Simulation summary

r2SCAN with a full core hole predicts that an O atom (neighbours Ga at 1.82 Å (which has 3 O), Ga at 1.89 Å (4 O), In at 2.22 Å (5 O); 2.98 Å from the defect) at an O vacancy (charge +2; the missing O was bonded to 1 Ga and 2 Zn; nearest metals Ga at 2.5 Å, Zn at 2.8 Å, Zn at 2.9 Å, In at 3.0 Å and Ga at 3.7 Å) in reduced-density amorphous InGaZnO₄ (ρ = 4.75 g cm⁻³) (1 eV broadening, energies calibrated against the measured ZnO peak) (remark: such values missed their lab check; a learned potential made the glass) has an O K-edge XANES onset energy at σ = 0.25 Mb of 531.46 eV, an intensity-weighted mean energy of the O K-edge absorption (528–548 eV) of 538.49 eV, an energy position of peak 1 of 4 in the O K-edge X-ray absorption near-edge structure of 533.2 eV, an energy position of oxygen K-edge XANES peak 2 of 4 of 536.7 eV, an O K-edge XAS peak energy E_peak (3rd of 4) of 539.6 eV and a 4th peak energy in O K-XANES (of 4 peaks) of 544.1 eV. r2SCAN with half a core hole predicts that an O atom (neighbours Zn at 1.93 Å (which has 4 O), Zn at 2.01 Å (4 O), In at 2.17 Å (6 O), In at 2.24 Å (6 O)) in a-In–Ga–Zn–O with cation ratio In:Ga:Zn = 4:2:3 (pristine, quenched model 1, 1 eV broadening, energies calibrated against the measured ZnO peak) (remark: such values missed their lab check; a learned potential made the glass) has an O K-edge XANES onset energy at σ = 0.25 Mb of 531.80 eV, an intensity-weighted mean energy of the O K-edge absorption (528–548 eV) of 538.57 eV, an energy position of peak 1 of 2 in the O K-edge X-ray absorption near-edge structure of 534.3 eV and an energy position of oxygen K-edge XANES peak 2 of 2 of 536.8 eV. r2SCAN with half a core hole gives an O atom (neighbours Ga at 1.88 Å (which has 4 O), Zn at 1.94 Å (4 O), Zn at 2.03 Å (4 O), Ga at 2.23 Å (5 O)) in a-In–Ga–Zn–O with cation ratio In:Ga:Zn = 2:1:1 (pristine, quenched model 1, 1 eV broadening, energies calibrated against the measured ZnO peak) (remark: such values missed their lab check; a learned potential made the glass) an O K-edge XANES onset energy at σ = 0.25 Mb of 532.79 eV, an intensity-weighted mean energy of the O K-edge absorption (528–548 eV) of 538.66 eV, an energy position of peak 1 of 2 in the O K-edge X-ray absorption near-edge structure of 535.0 eV and an energy position of oxygen K-edge XANES peak 2 of 2 of 537.6 eV. r2SCAN with a full core hole predicts that an O atom (neighbours Ga at 1.83 Å (which has 4 O), Zn at 2.05 Å (4 O), Zn at 2.08 Å (5 O), In at 2.25 Å (6 O)) in a-In–Ga–Zn–O with cation ratio In:Ga:Zn = 5:1:6 (pristine, quenched model 2, 1 eV broadening, energies calibrated against the measured ZnO peak) (remark: such values missed their lab check; a learned potential made the glass) has an O K-edge XANES onset energy at σ = 0.25 Mb of 532.41 eV, an intensity-weighted mean energy of the O K-edge absorption (528–548 eV) of 538.41 eV, an energy position of peak 1 of 2 in the O K-edge X-ray absorption near-edge structure of 534.5 eV and an energy position of oxygen K-edge XANES peak 2 of 2 of 537.4 eV. LAK with a full core hole on r2SCAN geometries gives an O atom (neighbours In at 2.06 Å (which has 5 O), In at 2.10 Å (6 O), In at 2.11 Å (5 O)) in a-In–Ga–Zn–O with cation ratio In:Ga:Zn = 10:1:1 (pristine, quenched model 1, 1 eV broadening, energies calibrated against the measured ZnO peak) (remark: such values missed their lab check; a learned potential made the glass) an O K-edge XANES onset energy at σ = 0.25 Mb of 531.46 eV, an intensity-weighted mean energy of the O K-edge absorption (528–548 eV) of 538.21 eV, an energy position of peak 1 of 3 in the O K-edge X-ray absorption near-edge structure of 532.9 eV, an energy position of oxygen K-edge XANES peak 2 of 3 of 534.6 eV and an O K-edge XAS peak energy E_peak (3rd of 3) of 538.0 eV. r2SCAN with half a core hole predicts that an O atom (neighbours Ga at 1.82 Å (which has 4 O), In at 2.08 Å (5 O), In at 2.15 Å (6 O)) in amorphous oxide of In and Ga in the atomic ratio 1:1 (pristine, quenched model 1, 1 eV broadening, energies calibrated against the measured ZnO peak) (remark: such values missed their lab check; a learned potential made the glass) has an O K-edge XANES onset energy at σ = 0.25 Mb of 531.85 eV, an intensity-weighted mean energy of the O K-edge absorption (528–548 eV) of 539.04 eV, an energy position of peak 1 of 5 in the O K-edge X-ray absorption near-edge structure of 533.9 eV, an energy position of oxygen K-edge XANES peak 2 of 5 of 536.4 eV, an O K-edge XAS peak energy E_peak (3rd of 5) of 538.3 eV and a 4th peak energy in O K-XANES (of 5 peaks) of 541.7 eV. LAK with a full core hole on r2SCAN geometries gives an O atom (neighbours Ga at 1.88 Å (which has 4 O), In at 2.13 Å (5 O), In at 2.20 Å (5 O), In at 2.59 Å (4 O); 2.74 Å from the defect) at an O vacancy (charge 0; the missing O was bonded to 2 In and 1 Zn; nearest metals In at 2.0 Å, Zn at 2.1 Å, In at 2.6 Å, In at 2.7 Å and Ga at 3.4 Å) in a-In–Ga–Zn–O with cation ratio In:Ga:Zn = 3:1:1 (1 eV broadening, energies calibrated against the measured ZnO peak) (remark: such values missed their lab check; a learned potential made the glass; it may ionize in a larger cell) an O K-edge XANES onset energy at σ = 0.25 Mb of 531.61 eV, an intensity-weighted mean energy of the O K-edge absorption (528–548 eV) of 538.02 eV, an energy position of peak 1 of 3 in the O K-edge X-ray absorption near-edge structure of 534.6 eV, an energy position of oxygen K-edge XANES peak 2 of 3 of 538.2 eV and an O K-edge XAS peak energy E_peak (3rd of 3) of 545.6 eV. LAK with a full core hole on r2SCAN geometries gives an O atom (neighbours Ga at 1.89 Å (which has 4 O), Ga at 1.90 Å (4 O), Ga at 1.91 Å (4 O)) in amorphous In-Ga-Zn oxide (In:Ga:Zn = 1:3:6) (defect-free, quenched sample 4, 1 eV broadening, energy scale calibrated to ZnO's measured peak) (remark: such values missed their lab check; a learned potential made the glass) an O K-edge XANES onset energy at σ = 0.25 Mb of 532.98 eV, an intensity-weighted mean energy of the O K-edge absorption (528–548 eV) of 538.58 eV and an O K-edge absorption peak energy (single peak) of 535.3 eV. r2SCAN with a full core hole gives a random O atom in amorphous oxide of In and Zn in the atomic ratio 1:1 (defects: none) (remark: such values missed their lab check; a learned potential made the glass) an arithmetic mean of the oxygen K-edge onsets of 32 sites (defined at 0.25 Mb, 1 eV spectral broadening, energy axis calibrated with the measured ZnO peak) of 531.61 eV, a minimum O K-edge absorption onset over 32 sites (cross-section threshold 0.25 Mb, 1 eV broadening, calibrated to the measured ZnO peak) of 530.75 eV, an upper end of the range of oxygen K-edge onsets across 32 sites (defined at 0.25 Mb, 1 eV spectral broadening, energy axis calibrated with the measured ZnO peak) of 532.30 eV, a spread (1 s.d.) of the X-ray absorption onset at the oxygen K edge among 32 sites of 0.40 eV, a site-averaged oxygen K-edge X-ray absorption onset for the 10 atoms bound to 2 indium and 2 zinc (taken at 0.25 Mb after 1 eV broadening and calibration to the experimental peak of ZnO) of 531.86 eV and a site-averaged oxygen K-edge X-ray absorption onset for the 9 atoms bound to 3 indium and 1 zinc (taken at 0.25 Mb after 1 eV broadening and calibration to the experimental peak of ZnO) of 531.53 eV.